{"formula": "RbPb2CeBr8", "sg": "P2/m", "xc": "r2SCAN+U", "shortest Ce–Br bond length [Å]": 2.91, "shortest Pb–Br bond length [Å]": 2.96, "shortest Rb–Br bond length [Å]": 3.33}
{"formula": "C18H16FNO", "sg": "P21", "xc": "r2SCAN+rVV10", "shortest C–H bond length [Å]": 1.08, "nearest-neighbour spacing d(C–C) [Å]": 1.34, "shortest C–F bond length [Å]": 1.35, "shortest C–N bond length [Å]": 1.44, "shortest O–N bond length [Å]": 1.44}
{"formula": "Ga2BiSb", "sg": "I-42d", "xc": "r2SCAN+rVV10", "shortest Ga–Sb bond length [Å]": 2.65, "shortest Ga–Bi bond length [Å]": 2.73}
{"formula": "Mg(ClO4)2·2H2O", "sg": "C2/m", "xc": "r2SCAN+rVV10", "shortest H–O bond length [Å]": 0.97, "shortest Cl–O bond length [Å]": 1.43, "shortest Mg–O bond length [Å]": 2.01}
{"formula": "Sr2Sb2S5", "sg": "P21/c", "xc": "r2SCAN+rVV10", "shortest Sb–S bond length [Å]": 2.42, "shortest Sr–S bond length [Å]": 2.93}
{"formula": "Cs4TlAg3F12", "sg": "Im-3m", "xc": "r2SCAN", "shortest Tl–F bond length [Å]": 2.16, "shortest Ag–F bond length [Å]": 2.25, "shortest Cs–F bond length [Å]": 3.18}
{"formula": "C18H30Ni2O24Zn", "sg": "C2", "xc": "r2SCAN+U+rVV10", "shortest H–O bond length [Å]": 0.97, "shortest H–C bond length [Å]": 1.08, "shortest C–O bond length [Å]": 1.26, "nearest-neighbour spacing d(C–C) [Å]": 1.39, "shortest Zn–O bond length [Å]": 2.00, "shortest Ni–O bond length [Å]": 2.02}
{"formula": "Ti2FeNiPd2Al2", "sg": "P-4m2", "xc": "r2SCAN", "shortest Fe–Al bond length [Å]": 2.62, "shortest Ni–Al bond length [Å]": 2.62, "shortest Pd–Al bond length [Å]": 2.62, "shortest Ti–Fe bond length [Å]": 2.62, "shortest Ti–Pd bond length [Å]": 2.62}